DFT results

Within MACE-MPA-0 (machine-learned potential), a neutral N vacancy in orthorhombic Hf3MnN [Cmcm] (pure-element reservoirs, 30-atom supercell) is found to have an energy of formation of 4.02 eV. Neutral H at an interstitial site in tetragonal Ti3Nb2 [I4/mmm] (in the niobium-rich limit, using a cell of 25 atoms) was studied in PBEsol, where its energy of formation equals -0.62 eV. Within MACE-MPA-0 (machine-learned potential), a neutral Mg-on-Co antisite defect in orthorhombic MgZrCo [Cmcm] (pure-element reservoirs, 36-atom supercell) is found to have an energy of formation of 1.30 eV. Within LDA, a neutral As vacancy (site 1 of 2) in In2Ga2PAs3 [C2] (32-atom cell, from the pure elements) (remark: doubtful: it includes the strain energy of another functional's geometry) is found to have an energy of formation of 2.71 eV.